Simulation summary

Formula	Symmetry	System	Functional	Result	experiment
monoclinic PtPdSi$_2$ (platinum palladium silicide)	Cc	-	DFT-LDA	density 10.21 g/cm³; mean distance to the nearest neighbour 2.416 Å; lattice constant a 7.053 Å; lattice constant b 11.08 Å; lattice constant c 6.914 Å; β of the conventional cell 120.5 °	-
Ba10InAl10Pb	Pmm2	-	r²SCAN	density 4.498 g/cm³; mean distance to the nearest neighbour 3.186 Å; lattice constant a 6.088 Å; lattice constant b 11.25 Å; lattice constant c 10.59 Å; mean distance from the Pb site to its 5 nearest neighbours 3.594 Å	-
cubic Sr$_2$ZrSnO$_6$ (strontium zirconium tin oxide)	Fm$\bar{3}$m	-	GGA-PBEsol	density 5.811 g/cm³; mean distance to the nearest neighbour 2.212 Å; lattice constant a 8.193 Å; mean distance from the Sr site to its 4 nearest neighbours 2.897 Å	-
cubic cobalt aluminide	P2$_1$3	-	r²SCAN	density 5.998 g/cm³; mean distance to the nearest neighbour 2.358 Å; lattice constant a 4.565 Å; mean distance from the Al site to its 13 nearest neighbours 2.620 Å	CoAl (cubic, Pm-3m): density 6.04 g/cm³ (theoretical density)
orthorhombic Ti$_2$V$_3$Mo$_3$ intermetallic	Pmm2	-	GGA-PBE	density 7.375 g/cm³; mean distance to the nearest neighbour 2.617 Å; lattice constant a 3.100 Å; lattice constant b 4.494 Å; lattice constant c 8.672 Å; mean distance from the Ti site to its 14 nearest neighbours 2.894 Å	-
cubic CoPd$_3$ intermetallic	Pm$\bar{3}$m	pressure: 4 GPa	GGA-PBEsol	density 11.68 g/cm³; mean distance to the nearest neighbour 2.669 Å; shortest distance from Pd to another atom 2.669 Å	-
Hf3TiN4	R-3m	-	GGA-PBEsol	density 12.23 g/cm³; mean distance to the nearest neighbour 2.206 Å; lattice constant a 3.136 Å; lattice constant c 30.58 Å; mean distance from the Hf site to its 6 nearest neighbours 2.229 Å	-
ZrNbSi2	Pmmm	-	DFT-LDA	density 6.179 g/cm³; mean distance to the nearest neighbour 2.637 Å; lattice constant a 3.680 Å; lattice constant b 3.779 Å; lattice constant c 4.644 Å; mean distance from the Nb site to its 12 nearest neighbours 2.864 Å	-
trigonal Pb$_2$SSe	P3m1	-	GGA-PBEsol	density 6.566 g/cm³; mean distance to the nearest neighbour 2.914 Å; lattice constant a 5.045 Å; lattice constant c 6.027 Å; mean distance from the Pb site to its 4 nearest neighbours 2.924 Å	-
tetragonal Sr$_2$ScNbO$_6$ (strontium scandium niobium oxide)	P4/mmm	-	GGA-PBE	density 5.011 g/cm³; mean distance to the nearest neighbour 2.145 Å; lattice constant a 4.069 Å; lattice constant c 8.187 Å; mean distance from the Sc site to its 6 nearest neighbours 2.075 Å	-
trigonal HgCd$_2$Te$_3$ (mercury cadmium telluride)	P3m1	-	GGA-PBEsol	density 6.481 g/cm³; mean distance to the nearest neighbour 2.818 Å; lattice constant a 4.607 Å; lattice constant c 11.27 Å; mean distance from the Cd site to its 4 nearest neighbours 2.817 Å	-
monoclinic Sn$_3$N$_2$P$_2$	P2$_1$/m	-	GGA-PBEsol	density 4.956 g/cm³; mean distance to the nearest neighbour 2.184 Å; lattice constant a 8.904 Å; lattice constant b 3.902 Å; lattice constant c 9.483 Å; β of the conventional cell 114.9 °	-